Calculated properties

r2SCAN gives Rb₂AgCl₇ (I4/mmm, #139) an average volume per atom of 29.9 Å3/atom.